Computed values

Cu2ZnTiS4 (I-42m) by r2SCAN => electron effective mass m* 1.30 m0
ordered MnSb0.75As0.25 (P-6m2) by r2SCAN (remark: metallic, and in good metals electrons carry most of the heat) => B/G 1.67, longitudinal sound velocity vL 3.84 km s⁻¹, shear wave velocity 2.22 km s⁻¹, average sound speed v_avg 2.46 km s⁻¹, θ_Debye 267 K, theoretical minimum κL 0.61 W/(m K)
Cl2FeO2Sn2 (C2/m) by r²SCAN+U+rVV10 => energy above the convex hull 0.0 meV per atom, calculated density 4.84 g cm⁻³, spin-orbit-corrected formation energy per atom -1.391 eV per atom
AlCl6I (P21) by r²SCAN+rVV10 shifted to the HSE06 gap => refractive index along the b axis at 589 nm 1.85, refractive index at 589 nm at 44° to the c axis 1.99, refractive index at 589 nm in a direction 36° from the a axis 2.14
Cl6Fr2Mn (Fm-3m) by r²SCAN+U+rVV10 => site-averaged Mn spin moment (incl. induced contributions) 3 μ_B
Cs2PoSe2V (C2/m) by r²SCAN+rVV10 => V spin moment magnitude (with SOC) 0.58 μ_B
As2CoSr (Cmcm) by r2SCAN (remark: With all its spins parallel, the crystal lies 9.9 meV per spin above this order in r2SCAN, which is far less than in the model. So its spins don't follow the model, and none of these values can be relied on) => Curie–Weiss θ -227 K
BaF8Na2U (P1) by HSE06 => theoretical E_gap 3.5 eV
Ba2Ag3InBi4 (P-4m2) by r²SCAN+rVV10 => 400–700 nm absorption cross section per volume of a sphere in water in the small-particle limit 16 μm²/μm³, 700–1350 nm absorption cross section per volume of a sphere in water in the small-particle limit 6.6 μm²/μm³
PtSn2 (P21/c) by r2SCAN => imaginary part of the interband dielectric function at 3 eV 18, imaginary part of the interband dielectric function at 5 eV 6.2
Mg2Sb2Sr (P-3m1) by r²SCAN+rVV10 => electron density-of-states effective mass 1.2 m0, 300 K effective density of conduction-band states NC 3.1e+19 cm⁻³, energy separation between the two lowest conduction bands 1.14 eV, hole eff. mass 0.49 m0, hole density-of-states effective mass 1.0 m0, valence band effective density of states Nv at 300 K 2.7e+19 cm⁻³
PtSe2 (R-3m) by r²SCAN+rVV10 => average partial charge on platinum by Bader partitioning 0.18 e, average partial charge on selenium by Bader partitioning -0.09 e
Mo4Ni4O19 (P1) by r²SCAN+U shifted to the HSE06 gap => index of refraction at 589 nm for light polarized almost perpendicular to the ac-plane 1.96, refractive index at 589 nm at 11° to the c axis 1.99, refractive index at 589 nm in a direction 19° from the a axis 2.11
Sc2Au3Zn5 (Cmc21) by r2SCAN => Drude plasma energy ħΩ_p 3.12 eV, Fermi velocity vF (rms) 4.17 ×10⁵ m/s, ρ0 × λ 22.3 ×10⁻¹⁶ Ω m², lowest free-carrier plasma energy 1.78 eV, ħω_p (max) 4.20 eV, ρλ product along the best axis 13.1 ×10⁻¹⁶ Ω m²
CuNbS2 (P63/mmc) by r2SCAN => mean Bader atomic volume of copper 18.0 Å³, mean Bader atomic volume of niobium 13.3 Å³, mean Bader atomic volume of sulfur 20.3 Å³
Ti4NiInN2 (P-6m2) by r2SCAN => number of 3d electrons per titanium atom in filled states 2.7, EF-referenced center of mass of the occupied Ti 3d partial DOS -2.45 eV, number of 3d electrons per nickel atom in filled states 8.8, EF-referenced center of mass of the occupied Ni 3d partial DOS -2.00 eV, number of 5s electrons per indium atom in filled states 1.1, EF-referenced center of mass of the occupied In 5s partial DOS -5.94 eV
GeO4Sr2 (Pna21) by r2SCAN => bandgap pressure coefficient αP 69.6 meV/GPa, theoretical volumetric deformation potential of the energy gap -5.89 eV, theoretical V(∂Eg^dir/∂V) -5.89 eV, bulk modulus (K) 84.5 GPa
F6NS2Sb (C2/m) by r²SCAN+rVV10 => electron density-of-states effective mass 10 m0, 300 K effective density of conduction-band states NC 8.4e+20 cm⁻³, energy separation between the two lowest conduction bands 0.05 eV, hole eff. mass 4.0 m0, hole density-of-states effective mass 6.3 m0, valence band effective density of states Nv at 300 K 4e+20 cm⁻³
FeBO3 (P21/c) by r²SCAN+U => Néel temperature 267 K, magnetic ordering temperature in the mean-field approximation 511 K, Curie–Weiss θ -560 K, magnon bandwidth 53 meV, maximum spin-wave velocity 19 km s⁻¹, magnon velocity (minimum) 4.3 km s⁻¹; vs experiment: FeBO3 (R-3c): Néel temperature 348 K (weak ferromagnet)
Ge2SY3 (Immm) by r2SCAN => number of 3p electrons per sulfur atom in filled states 4.7, EF-referenced center of mass of the occupied S 3p partial DOS -4.09 eV
Ni5P2Zr (Immm) by r2SCAN (remark: metallic, and in good metals electrons carry most of the heat) => B/G 2.44, longitudinal sound velocity vL 6.46 km s⁻¹, shear wave velocity 3.33 km s⁻¹, average sound speed v_avg 3.73 km s⁻¹, θ_Debye 482 K, theoretical minimum κL 1.4 W/(m K)
F7Gd2Na (R-3m) by r2SCAN => ab-plane effective electron mass 41 m0
FeSi2Y2 (C2/m) by r2SCAN => DOS at EF 0.41 per eV per atom
CaGa2Y (Fm-3m) by r2SCAN => formation energy from the elements -0.5 eV per atom
Ag3F7Si (Cm) by r2SCAN => electron density-of-states effective mass 0.61 m0, 300 K effective density of conduction-band states NC 1.2e+19 cm⁻³, energy separation between the two lowest conduction bands 4.21 eV, hole eff. mass 6.9 m0, hole density-of-states effective mass 7.8 m0, valence band effective density of states Nv at 300 K 5.5e+20 cm⁻³
ordered ScPd2Ga0.5Al0.5 (P4/mmm) by r2SCAN (remark: metallic, and in good metals electrons carry most of the heat) => B/G 3.49, longitudinal sound velocity vL 4.96 km s⁻¹, shear wave velocity 2.26 km s⁻¹, average sound speed v_avg 2.54 km s⁻¹, θ_Debye 301 K, theoretical minimum κL 0.83 W/(m K)
Au2BiLa (P63/mmc) by r²SCAN+rVV10 => modulus of rigidity 17.7 GPa, Young's modulus (Y) 49.5 GPa, negative ratio of transverse to axial strain 0.40, calculated density 12.4 g cm⁻³, bulk modulus (K) 83.9 GPa, universal anisotropy factor AU 2.9
Y2Mn3RuGe4 (P-4m2) by r²SCAN with spin–orbit coupling => magnetocrystalline anisotropy constant 0.56 MJ/m³, magnetocrystalline anisotropy (MCA) 0.21 meV per magnetic atom, μ₀H_a 6.9 T, hardness parameter κ 4.11, upper limit of the energy product 8 kJ/m³, μ₀M_spin 0.20 T
GeLaNi2Sb (P4/nmm) by r2SCAN => formation energy from the elements -0.8 eV per atom
Mg2Pd8Pt3 (P-1) by r2SCAN => bulk modulus 176 GPa
BaCrF6In (P3m1) by r²SCAN+U => logarithmic derivative of the magnetic moment with respect to volume 0.00, bulk modulus (K) 46.4 GPa
AgCoO4P (I-4) by HSE06 => theoretical E_gap 3.5 eV